First-principles data

Within r2SCAN + SOC + Boltzmann transport with a constant mean free path, Pt2HgSe3 (space group P-3m1) (r2SCAN structure) (remark: the same calculation in r2SCAN missed its lab check) is found to have a low-field Hall coefficient R_0 for H ∥ a at T = 295 K of -19.1 ×10⁻¹⁰ m³/C, an initial slope dρ_H/dB of the ordinary Hall resistivity at 295 K for B ∥ c (negative if electron-like) of -40.2 ×10⁻¹⁰ m³/C and a directionally averaged low-field Hall coefficient R_0 at T = 295 K of -26.1 ×10⁻¹⁰ m³/C. Within PBEsol + Boltzmann transport with a constant relaxation time, Ti2P (space group P-62m) (r2SCAN structure) (remark: the same calculation in r2SCAN missed its lab check on Hall coefficients for a constant mean free path) is found to have a low-field Hall coefficient R_0 for H ∥ a at T = 295 K of 0.557 ×10⁻¹⁰ m³/C, an initial slope dρ_H/dB of the ordinary Hall resistivity at 295 K for B ∥ c (negative if electron-like) of -2.52 ×10⁻¹⁰ m³/C and a directionally averaged low-field Hall coefficient R_0 at T = 295 K of -0.468 ×10⁻¹⁰ m³/C. Within LAK + Boltzmann transport with a constant mean free path, Ni7Hf3 (space group P-1) (r2SCAN structure, axes a < b < c) (remark: the same calculation in r2SCAN missed its lab check) is found to have a directionally averaged low-field Hall coefficient R_0 at T = 295 K of 1.78 ×10⁻¹⁰ m³/C. Pb3Zr5Si (space group P63/mcm) (r2SCAN structure) was studied in PBEsol + Boltzmann transport with a constant mean free path (remark: the same calculation in r2SCAN missed its lab check; the mean Hall coefficient's sign depends on the scattering that is assumed), where its low-field Hall coefficient R_0 for H ∥ a at T = 295 K equals -0.350 ×10⁻¹⁰ m³/C, its initial slope dρ_H/dB of the ordinary Hall resistivity at 295 K for B ∥ c (negative if electron-like) equals 6.29 ×10⁻¹⁰ m³/C and its directionally averaged low-field Hall coefficient R_0 at T = 295 K equals 1.86 ×10⁻¹⁰ m³/C. Heusler InAu2Sc (r2SCAN structure) was studied in LAK + Boltzmann transport with a constant mean free path (remark: the same calculation in r2SCAN missed its lab check; the mean Hall coefficient's sign depends on the scattering that is assumed), where its normal Hall coefficient at 295 K (low field, negative for n-type conduction) equals 0.844 ×10⁻¹⁰ m³/C. La4As3 (space group I-43d) (r2SCAN structure) was studied in LAK + Boltzmann transport with a constant mean free path (remark: the same calculation in r2SCAN missed its lab check; without dispersion, so weakly bound layers or chains may lie too far apart; the mean Hall coefficient's sign depends on the scattering that is assumed), where its normal Hall coefficient at 295 K (low field, negative for n-type conduction) equals -1.22 ×10⁻¹⁰ m³/C. Within HSE06 + Boltzmann transport with a constant mean free path, SrBi3 (space group Pm-3m) (r2SCAN structure) (remark: the same calculation in r2SCAN missed its lab check; without dispersion, so weakly bound layers or chains may lie too far apart) is found to have a normal Hall coefficient at 295 K (low field, negative for n-type conduction) of 1.33 ×10⁻¹⁰ m³/C. Cu4Hf3Si4 (space group Immm) (r2SCAN structure, axes a < b < c) was studied in r2SCAN + Boltzmann transport with a constant mean free path (remark: this method missed its lab check), where its low-field Hall coefficient R_0 for H ∥ a at T = 295 K equals -0.946 ×10⁻¹⁰ m³/C, its ordinary R_H at 295 K (H ∥ b, low-field limit, negative if electron-like) equals 2.72 ×10⁻¹⁰ m³/C, its initial slope dρ_H/dB of the ordinary Hall resistivity at 295 K for B ∥ c (negative if electron-like) equals 5.52 ×10⁻¹⁰ m³/C and its directionally averaged low-field Hall coefficient R_0 at T = 295 K equals 2.43 ×10⁻¹⁰ m³/C. Within LAK + Boltzmann transport with a constant mean free path, lutetium nickel borocarbide (space group I4/mmm) (r2SCAN structure) (remark: the same calculation in r2SCAN missed its lab check) is found to have a low-field Hall coefficient R_0 for H ∥ a at T = 295 K of -2.51 ×10⁻¹⁰ m³/C, an initial slope dρ_H/dB of the ordinary Hall resistivity at 295 K for B ∥ c (negative if electron-like) of -2.30 ×10⁻¹⁰ m³/C and a directionally averaged low-field Hall coefficient R_0 at T = 295 K of -2.44 ×10⁻¹⁰ m³/C. SnAgLi2 (space group F-43m) (r2SCAN structure) was studied in r2SCAN + SOC + Boltzmann transport with a constant relaxation time (remark: the same calculation in r2SCAN missed its lab check on Hall coefficients for a constant mean free path), where its normal Hall coefficient at 295 K (low field, negative for n-type conduction) equals 2.12 ×10⁻¹⁰ m³/C. Pd4SrB (space group Pnma) (r2SCAN structure, axes b < a < c) was studied in r2SCAN + SOC + Boltzmann transport with a constant relaxation time (remark: the same calculation in r2SCAN missed its lab check on Hall coefficients for a constant mean free path; the mean Hall coefficient's sign depends on the scattering that is assumed; so anisotropic that a polycrystal's value can lie far from the mean), where its low-field Hall coefficient R_0 for H ∥ a at T = 295 K equals 4.58 ×10⁻¹⁰ m³/C, its ordinary R_H at 295 K (H ∥ b, low-field limit, negative if electron-like) equals -4.97 ×10⁻¹⁰ m³/C, its initial slope dρ_H/dB of the ordinary Hall resistivity at 295 K for B ∥ c (negative if electron-like) equals -10.3 ×10⁻¹⁰ m³/C and its directionally averaged low-field Hall coefficient R_0 at T = 295 K equals -3.55 ×10⁻¹⁰ m³/C. Within HSE06 + Boltzmann transport with a constant mean free path, Ir4YB4 (space group P42/n) (r2SCAN structure) (remark: the same calculation in r2SCAN missed its lab check; so anisotropic that a polycrystal's value can lie far from the mean) is found to have a low-field Hall coefficient R_0 for H ∥ a at T = 295 K of 8.87 ×10⁻¹⁰ m³/C, an initial slope dρ_H/dB of the ordinary Hall resistivity at 295 K for B ∥ c (negative if electron-like) of 36.4 ×10⁻¹⁰ m³/C and a directionally averaged low-field Hall coefficient R_0 at T = 295 K of 18.0 ×10⁻¹⁰ m³/C. Within r2SCAN + SOC + Boltzmann transport with a constant mean free path, LaI2 (space group I4/mmm) (r2SCAN structure) (remark: the same calculation in r2SCAN missed its lab check; without dispersion, so weakly bound layers or chains may lie too far apart; the mean Hall coefficient's sign depends on the scattering that is assumed; so anisotropic that a polycrystal's value can lie far from the mean; numerically unsure, as it hardly conducts in one direction) is found to have a low-field Hall coefficient R_0 for H ∥ a at T = 295 K of 4.24 ×10⁻¹⁰ m³/C, an initial slope dρ_H/dB of the ordinary Hall resistivity at 295 K for B ∥ c (negative if electron-like) of 6.24 ×10⁻¹⁰ m³/C and a directionally averaged low-field Hall coefficient R_0 at T = 295 K of 4.91 ×10⁻¹⁰ m³/C. Within LAK + Boltzmann transport with a constant relaxation time, PtBaSi (space group P213) (r2SCAN structure) (remark: the same calculation in r2SCAN missed its lab check on Hall coefficients for a constant mean free path) is found to have a normal Hall coefficient at 295 K (low field, negative for n-type conduction) of 12.7 ×10⁻¹⁰ m³/C. Within LAK + Boltzmann transport with a constant mean free path, Ta5As4 (space group I4/m) (r2SCAN structure) (remark: the same calculation in r2SCAN missed its lab check; so anisotropic that a polycrystal's value can lie far from the mean) is found to have a low-field Hall coefficient R_0 for H ∥ a at T = 295 K of 1.12 ×10⁻¹⁰ m³/C, an initial slope dρ_H/dB of the ordinary Hall resistivity at 295 K for B ∥ c (negative if electron-like) of -26.8 ×10⁻¹⁰ m³/C and a directionally averaged low-field Hall coefficient R_0 at T = 295 K of -8.19 ×10⁻¹⁰ m³/C. Li4Ba3Sn8 (space group C2/m) (r2SCAN structure, axes b < c < a) was studied in LAK + Boltzmann transport with a constant relaxation time (remark: the same calculation in r2SCAN missed its lab check on Hall coefficients for a constant mean free path; a component's sign depends on the scattering that is assumed; so anisotropic that a polycrystal's value can lie far from the mean), where its directionally averaged low-field Hall coefficient R_0 at T = 295 K equals -12.0 ×10⁻¹⁰ m³/C.